Calculated properties

When orthorhombic FeZrP [#62] is calculated with r²SCAN+rVV10, the ρ is 6.83 g cm⁻³, the E_compound − E_competing phases is 10 meV/atom, the cohesive energy Ec is 5.86 eV/atom and the total DOS at the Fermi energy is 0.41 per eV per atom.
We ran r2SCAN meta-GGA on monoclinic VNb15N20 [#8] and found that its ρ is 7.12 g cm⁻³, its E_compound − E_competing phases is 31 meV/atom, its cohesive energy Ec is 6.69 eV/atom and its total DOS at the Fermi energy is 0.18 per eV per atom.
We ran r2SCAN meta-GGA on cubic Al7Ni16Zr6 [#225] and found that its ρ is 7.11 g cm⁻³, its E_compound − E_competing phases is -11 meV/atom, its cohesive energy Ec is 5.23 eV/atom and its total DOS at the Fermi energy is 0.71 per eV per atom.
When monoclinic Au8Ag7LiF32 [#5] (spin polarization neglected) is calculated with PBE0, the ρ is 6.51 g cm⁻³.